First-principles data

formula; symmetry; system; theory; remark; result
HCO adsorbate on the Ru(10-15) slab with a pre-existing adlayer of 1.8 Cp rings/nm²; -; simulation cell of 1.69 nm² in the surface plane; RPBE//rev-vdW-DF2; the same calculation in rev-vdW-DF2 missed its lab check on clean surfaces; formation energy w.r.t. CH₄(g) + H₂O(g) + H₂(g) 1.71 eV
an O vacancy near the interface of HfO2 on GaN(0001); -; 0.8 Å into the amorphous HfO2 from interface 1, the Ga face, (0001), of GaN against HfO2, total charge +1, reaction: H in the O vacancy → the vacancy + H on a nearby anion; DFT-r2SCAN; "one path at one site in one model; the products have a lower arrangement; not checked against measurements"; "Ea,rev 0.59 eV; energy difference between final and initial states, E_f − Ei 1.38 eV"
the reaction SiH4* → SiH3* + H* on Si-terminated NbSi2(10-12) precovered with 16.9 Nb per nm²; -; 1.53 nm² cell; harmonic transition-state theory on RPBE//rev-vdW-DF2; "the surface itself rearranges; the layer rearranges into a lower form than its reference; an adsorbed state may be short-lived; counts from the reactant's rearranged layer; the layer is metastable"; log₁₀(k_−1/s⁻¹), reverse step, per site with θ = 1 for each reacting adsorbate, T = 300 °C 7.3
ordered In₀.₂₅Al₀.₇₅As; P-43m; tantalum dopant on an aluminum site, chemically ordered alloy; DFT-HSE06; -; "shortest Ta–As bond length, q = -1 2.55 Å; Ta off-site displacement, q = -1 0.02 Å"
TiF₃(a) → TiF₂(a) + F(a) on Ti₅Si₃(0001)-Si/Ti; -; -; harmonic transition-state theory on rev-vdW-DF2; "this method missed its lab check on barriers; the program warned about an electronic state"; "lg(k_fwd/s⁻¹) at 200 °C 6.5; lg(k_fwd/s⁻¹) at 300 °C 7.6; lg(k_fwd/s⁻¹) at 400 °C 8.4; log₁₀(k_−1/s⁻¹), reverse step, per site with θ = 1 for each reacting adsorbate, T = 300 °C 4.1"
the aqueous cleavage of the In-O bond of In(OH)F(H2O)-OIn(OH)2(H2O) (a cluster model of In2O3) by HF2⁻; -; 3 further explicit waters, etchant at 1 mol/L, an alternative to the lowest path found, a path on which the metal first binds the new group; r²SCAN-D4/SMD//B3LYP-D4; "this method missed its lab check; the metal has fewer neighbors than in many solids, so may react far more easily than its film; the metal may hold too few waters; ωB97M-V's barriers on metals are below measured ones; forms with a further bridge, which can be much lower, were left out"; ΔG‡ at 25 °C (maximum rise in G from the reactants or any prior minimum) 44.6 kJ mol⁻¹
hydroxylated α-cristobalite SiO₂(101) (single silanols, 4.9 OH/nm²); -; reaction O-H* + WCl6 → O-WCl5* + HCl (first ligand exchange), periodic cell with a 1.63 nm² cross section; transition-state theory on rev-vdW-DF2//r²SCAN+rVV10; "r2SCAN+rVV10 missed its lab check on barriers; a lower path may exist"; "log10(kf/s⁻¹) at 300 °C starting from the adsorbed pre-reaction complex 4.4; log10(kf/s⁻¹) at 400 °C starting from the adsorbed pre-reaction complex 5.5"
amorphous InGaZnO_x (In/Ga/Zn molar ratio 2/3/1); -; "O atom (bonded to 1 In and 2 Ga; 2.72 Å from the defect) at interstitial H (charge -1; as H on metal; nearest metals In at 1.7 Å, In at 3.0 Å, Ga at 3.1 Å, Ga at 3.3 Å and Ga at 3.6 Å)"; LAK on r²SCAN geometries; "such values missed their lab check; a learned potential made the glass; usually not the lowest form at this charge"; ¹⁷O quadrupole coupling C_Q (eQV_zz/h) 5.16 MHz
theta-Al2O3; C2/m; Hf on Al's site, charge 0, spin 1/2, on the Al site with 6 O at a mean 1.93 Å, about Cs symmetry, nucleus: O with 3 Al at 1.78 to 1.84 Å, 3.15 Å from the atom with the most spin; DD-PBE0 on HSE06 geometries; -; "¹⁷O isotropic hyperfine coupling constant -96.5 MHz; ¹⁷O dipolar hyperfine coupling T (A∥ = a_iso + 2T) -9.31 MHz; eQV_zz/h at the ¹⁷O nucleus 3.52 MHz; Voronoi spin population of the atom 0.079 electrons"
wz-GaN:Li,Hf with 8.33% Li and 16.7% Hf as percentages of all cation sites; -; zero stress, single Ga₃₆Hf₈Li₄N₄₈ SQS, homogeneous polarization switching via the nonpolar h-BN-like phase; DFT-r2SCAN; not checked against measurements; "polarisation switching barrier 272.7 meV per formula unit; reaction energy of polarization switching, E_final − E_initial, without dopant rearrangement 2.5 meV per formula unit; half the switched polarization along c 123.6 μC cm⁻²"
baddeleyite-type hafnium oxide; -; tungsten interstitial defect, each chemical potential set to the energy per atom of the pure element; DFT-HSE06; "a lower state may be missing; a hybrid suits this metal reservoir poorly; not checked against measurements"; "ΔEf(q = -1) with the Fermi energy at the VBM 13.02 eV; ΔEf(q = -2) with the Fermi energy at the VBM 18.16 eV"
amorphous InGaZnO_x (In/Ga/Zn molar ratio 4/1/1); -; In atom (bonded to 6 O at 2.04 to 2.38 Å), non-defective cell, melt-quench realization 6; HSE06 on r²SCAN geometries; "such values missed their lab check, which had only other elements; a learned potential made the glass"; ¹¹⁵In NQCC (C_Q) -372 MHz